Simulation summary

formation of the HfHCl⁺/Cl⁻ ion pair in electron collisions with free HfHCl2 molecules by B2GP-PLYP-D3(BJ)//ωB97X-D3(BJ) (remark: not checked against measurements) -> thermodynamic threshold energy at 0 K 9.06 eV
gas-phase dissociative ionization e⁻ + BMeEt → BMe + C2H5⁺ + 2 e⁻ by r2SCAN-D4//ωB97X-D3(BJ) (remark: not checked against measurements) -> thermodynamic threshold energy at 0 K 11.53 eV